| crystal | symmetry | case | functional | remark | result |
|---|---|---|---|---|---|
| MoReAl2Si2 | #99 | spin-orbit: if heavy | the Boltzmann equation for a metal (on r2SCAN's electron-phonon coupling, with PBEsol's spin-orbit correction) | - | phonon-limited electrical resistivity at 300 K 92.71 micro-ohm cm; lowest principal value of ρe-ph at 300 K from r2SCAN with any correction for spin-orbit interaction 66.54 micro-ohm cm; resistivity along the most resistive direction divided by that along the least resistive (r²SCAN, any spin-orbit correction included) 6.52; conduction-electron mean free path at 300 K calculated with r2SCAN plus any correction for spin-orbit interaction 4.6 nm; τ_Drude (300 K, r2SCAN, SOC-corrected where applicable) 9.6 fs; line resistivity at 8 nm linewidth and 300 K (square cross-section, r2SCAN with any spin-orbit coupling correction) 98.4 micro-ohm cm |
| V2Fe6Co | I4/mmm | - | phonons alone in PBEsol, with the spins held in order, at 300 K | - | phonon-limited electrical resistivity at 300 K 22.51 micro-ohm cm; electron MFP for e-ph scattering ℓe-ph(300 K) 10.3 nm |
| Zr4BeB7 | P-6m2 | spin-orbit: if heavy | phonons alone in r2SCAN, at 300 K | - | phonon-limited electrical resistivity at 300 K 7.59 micro-ohm cm; conduction-electron mean free path at 300 K calculated with r2SCAN plus any correction for spin-orbit interaction 22.4 nm |
| ScMgB4 | #191 | spin-orbit: if heavy | phonons alone in r2SCAN, at 300 K | - | phonon-limited electrical resistivity at 300 K 10.95 micro-ohm cm; conduction-electron mean free path at 300 K calculated with r2SCAN plus any correction for spin-orbit interaction 16.2 nm |
| Sc3Pd7Au2 | Cmmm | spin-orbit: if heavy | the Boltzmann equation for a metal (on r2SCAN's electron-phonon coupling, with PBEsol's spin-orbit correction) | - | phonon-limited electrical resistivity at 300 K 6.15 micro-ohm cm; lowest principal value of ρe-ph at 300 K from r2SCAN with any correction for spin-orbit interaction 5.97 micro-ohm cm; resistivity along the most resistive direction divided by that along the least resistive (r²SCAN, any spin-orbit correction included) 1.08; conduction-electron mean free path at 300 K calculated with r2SCAN plus any correction for spin-orbit interaction 50.4 nm; τ_Drude (300 K, r2SCAN, SOC-corrected where applicable) 61.8 fs; line resistivity at 8 nm linewidth and 300 K (square cross-section, r2SCAN with any spin-orbit coupling correction) 19.7 micro-ohm cm |
| NaMn2Ge2 | #139 | - | phonons alone in PBEsol, with the spins held in order, at 300 K | relaxed again to an a axis 6% shorter than its try's | phonon-limited electrical resistivity at 300 K 47.09 micro-ohm cm; electron MFP for e-ph scattering ℓe-ph(300 K) 5.6 nm |
| CaPrSe2 | #123 | spin-orbit: if heavy | phonons alone in r2SCAN, at 300 K | - | phonon-limited electrical resistivity at 300 K 22.88 micro-ohm cm; conduction-electron mean free path at 300 K calculated with r2SCAN plus any correction for spin-orbit interaction 9.2 nm |
| RhCuAl3 | #156 | spin-orbit: if heavy | phonons alone in r2SCAN, at 300 K | - | phonon-limited electrical resistivity at 300 K 15.08 micro-ohm cm; conduction-electron mean free path at 300 K calculated with r2SCAN plus any correction for spin-orbit interaction 19.1 nm |
| Sc3MgAl12 | #229 | spin-orbit: if heavy | phonons alone in r2SCAN, at 300 K | - | phonon-limited electrical resistivity at 300 K 15.52 micro-ohm cm; conduction-electron mean free path at 300 K calculated with r2SCAN plus any correction for spin-orbit interaction 11.8 nm |
| TiMn2Co6Si3 | #71 | - | phonons alone in PBEsol, with the spins held in order, at 300 K | - | phonon-limited electrical resistivity at 300 K 35.28 micro-ohm cm; electron MFP for e-ph scattering ℓe-ph(300 K) 7.9 nm |
| Sc3BiSb2 | #71 | spin-orbit: if heavy | the Boltzmann equation for a metal (on r2SCAN's electron-phonon coupling, with PBEsol's spin-orbit correction) | - | phonon-limited electrical resistivity at 300 K 21.23 micro-ohm cm; lowest principal value of ρe-ph at 300 K from r2SCAN with any correction for spin-orbit interaction 20.92 micro-ohm cm; resistivity along the most resistive direction divided by that along the least resistive (r²SCAN, any spin-orbit correction included) 1.04; conduction-electron mean free path at 300 K calculated with r2SCAN plus any correction for spin-orbit interaction 24.4 nm; τ_Drude (300 K, r2SCAN, SOC-corrected where applicable) 38.2 fs; line resistivity at 8 nm linewidth and 300 K (square cross-section, r2SCAN with any spin-orbit coupling correction) 68.3 micro-ohm cm |
| La2SnO | P4/nmm | spin-orbit: if heavy | the Boltzmann equation for a metal (on r2SCAN's electron-phonon coupling, with PBEsol's spin-orbit correction) | - | phonon-limited electrical resistivity at 300 K 97.86 micro-ohm cm; lowest principal value of ρe-ph at 300 K from r2SCAN with any correction for spin-orbit interaction 66.93 micro-ohm cm; resistivity along the most resistive direction divided by that along the least resistive (r²SCAN, any spin-orbit correction included) 19.31; electron mean free path at 300 K 6.7 nm; τ_Drude (300 K, r2SCAN, SOC-corrected where applicable) 15.3 fs; line resistivity at 8 nm linewidth and 300 K (square cross-section, r2SCAN with any spin-orbit coupling correction) 112.9 micro-ohm cm |